When orthorhombic NaYSSe in Cmmm is calculated with DFT (PBEsol) (remark: without LO-TO splitting), the highest-frequency Γ mode without LO–TO splitting is 325 cm-1.

We ran HSE06 hybrid DFT on In5Al3P8 in Cm (on the lattice of In5Al3As8) (remark: without LO-TO splitting) and found that its highest-frequency Γ mode without LO–TO splitting is 383 cm-1.

We ran HSE06+D3(BJ) on orthorhombic ordered InSBr0.5I0.5 in Pmm2 (remark: without LO-TO splitting) and found that its highest-frequency Γ mode without LO–TO splitting is 338 cm-1.

We ran DFT (PBEsol) on tetragonal CoRuTiP2 in I-4m2 (remark: without LO-TO splitting) and found that its highest-frequency Γ mode without LO–TO splitting is 572 cm-1.

We ran DFT (PBEsol) on cubic MnZr3O in Pm-3m (remark: without LO-TO splitting) and found that its highest-frequency Γ mode without LO–TO splitting is 556 cm-1.

When orthorhombic Zn3Be2Se4Te in Imm2 is calculated with r2SCAN meta-GGA (remark: without LO-TO splitting), the highest-frequency Γ mode without LO–TO splitting is 528 cm-1.

When rhombohedral VSr3PO8 in R3m is calculated with PET-OMAD-S (machine-learned potential) (remark: without LO-TO splitting), the highest-frequency Γ mode without LO–TO splitting is 999 cm-1.

We ran PET-OMAD-S (machine-learned potential) on BeCu2GeS4 in I-42m (remark: without LO-TO splitting) and found that its highest-frequency Γ mode without LO–TO splitting is 555 cm-1.

When MgHg3Se2Te2 in Cmm2 is calculated with PET-OMAD-S (machine-learned potential) (remark: without LO-TO splitting), the highest-frequency Γ mode without LO–TO splitting is 279 cm-1.

We ran r2SCAN meta-GGA on Hf2MoIn in P4/mmm (at 2 GPa) (remark: without LO-TO splitting) and found that its highest-frequency Γ mode without LO–TO splitting is 202 cm-1.

We ran PET-OMat-S (machine-learned potential) on tetragonal Pt2BaAs in I-42d (-1% strain applied along the [110] axis) (remark: without LO-TO splitting) and found that its highest-frequency Γ mode without LO–TO splitting is 305 cm-1.

We ran HISS on cubic CoRh7 in Fm-3m (remark: not the ground state; without LO-TO splitting) and found that its highest-frequency Γ mode without LO–TO splitting is 256 cm-1.

We ran EAM (force field) on ruthenium (Ru) (-1.5% strain applied along the [11-20] axis) (remark: without LO-TO splitting) and found that its highest-frequency Γ mode without LO–TO splitting is 320 cm-1.

When AlB2-type zirconium diboride is calculated with DFT (PBEsol) (remark: without LO-TO splitting), the highest-frequency Γ mode without LO–TO splitting is 786 cm-1.

We ran MACE-MPA-0 (machine-learned potential) on cubic Ti2WZr in Fm-3m (remark: without LO-TO splitting) and found that its highest-frequency Γ mode without LO–TO splitting is 193 cm-1.

When trigonal Au9Nb2Hf in P-3m1 (with the lattice vectors of Nb2VAu9) is calculated with MACE-MPA-0 (machine-learned potential) (remark: without LO-TO splitting), the highest-frequency Γ mode without LO–TO splitting is 139 cm-1.

When hexagonal tungsten (W) in P6/mmm is calculated with r2SCAN meta-GGA (remark: without LO-TO splitting), the highest-frequency Γ mode without LO–TO splitting is 173 cm-1.

We ran N12 on VGeSb in I4mm (on the lattice of VGeAs) (remark: without LO-TO splitting) and found that its highest-frequency Γ mode without LO–TO splitting is 305 cm-1.

We ran HSE06 hybrid DFT on rhombohedral ordered K0.2Na0.8Br in R-3m (with the lattice vectors of KNa4Cl5) (remark: without LO-TO splitting) and found that its highest-frequency Γ mode without LO–TO splitting is 232 cm-1.

When In5PAs4 in I-4m2 is calculated with GFN1-xTB (tight binding) (remark: without LO-TO splitting), the highest-frequency Γ mode without LO–TO splitting is 335 cm-1.

We ran MACE-MPA-0 (machine-learned potential) on monoclinic ordered LiGa0.5Al0.5SeS in C2 (with the lattice vectors of Li2InAlSe2S2) (remark: without LO-TO splitting) and found that its highest-frequency Γ mode without LO–TO splitting is 370 cm-1.

When cubic PtAuTiMg in F-43m is calculated with MACE-MPA-0 (machine-learned potential) (remark: without LO-TO splitting), the highest-frequency Γ mode without LO–TO splitting is 266 cm-1.

We ran DFT (PBEsol) on LiTiPdAl in F-43m (remark: without LO-TO splitting) and found that its highest-frequency Γ mode without LO–TO splitting is 444 cm-1.

When tetragonal Rb2TeCl4I2 in I4/m (with the lattice vectors of Cs2TeCl4I2) is calculated with DFT (PBEsol) (remark: without LO-TO splitting), the highest-frequency Γ mode without LO–TO splitting is 256 cm-1.